Simulation summary

According to PBEsol, Pr₅Si₄ [P4₁2₁2, tetragonal] has a ΔEf of -0.70 eV atom⁻¹.
According to r2SCANh, Ba₃SnN [P2₁/c, monoclinic] has a ΔEf of -0.70 eV atom⁻¹.
According to r²SCAN, Sc₂SbTe [P6₃/mmc, hexagonal] has a mean atomic volume of 25.6 Å3/atom.
At the r²SCAN level, the (11-2) surface of HfTi5N4 [C2/m] shows a specific surface energy of 1.74 J m-2.
According to DD-RSH-CAM with spin-orbit coupling, ZnBeS2 [R3m] has a computed bandgap of 4.49 eV.
According to r²SCAN, RuZn₃ [I4/mmm, tetragonal] (no spin) has a ΔEf of -0.17 eV atom⁻¹.
According to HSE06 with spin-orbit coupling where it matters, over all directions, Ba2ZrS4 [I4/mmm] has a me* of 0.30 m_0.
According to r²SCAN, W₂P₃ [C2/m, monoclinic] has a photon-energy span of the hyperbolic band of 0.00 eV, a chroma √(a*² + b*²) of 4, a CIE L* of 72, an a* of 0.00, a yellowness (b*) of 3 and a minimum principal-axis plasma energy ħω_p,min of 2.09 eV.
At the r²SCAN level, Rh₂HfSi [Cmcm, orthorhombic] shows an intermediate-to-maximum principal plasma frequency ratio of 0.63, a solar absorptivity of a planar surface of 47 %, a light transmittance τv of a layer of thickness 10 nm under daylight illumination of 23 %, a negative of the ratio of the real to the imaginary part of the permittivity at 633 nm of 0.00, a reflectance at 633 nm of 54 % and a difference in %R between polarizations (λ = 633 nm) of 10 points.
According to self-consistent phonons (a learned potential corrected by r2SCAN, on DFT's structure as the potential relaxed it when warm), BaAgBiSe3 [Cmcm] (temperature: 300) has a minimum static SCPH frequency in the supercell at 300 K with a machine-learned potential corrected to r2SCAN of -23 1/cm, a static frequency of the softest cell-doubling mode at 300 K (SCPH, r2SCAN-corrected potential) of -23 1/cm, a static ω(Γ) of the lowest optical branch at T = 300 K (SCPH, ML potential corrected to r2SCAN) of -11 1/cm, a lowest optical phonon frequency at q = 0 in the static limit, if the mode is polar, at 300 K from SCPH with a machine-learned potential corrected to r2SCAN of -11 1/cm, a lattice anharmonicity σ for thermal plus zero-point displacements at 300 K by SCPH with an r2SCAN-corrected machine-learning force field of 0.38 and a lattice anharmonicity σ at 300 K (SCPH with an r²SCAN-corrected force field, zero-point effects omitted) of 0.38.
At the r²SCAN level, CrB-type ZrAl [Cmcm, orthorhombic] shows a compression modulus of 115 GPa.
According to r²SCAN, the (1 1 0) surface plane of polonium dioxide (PoO₂) [Fm-3m, cubic] (remark: perhaps lowered by a distortion) has a specific surface energy of 0.58 J m-2.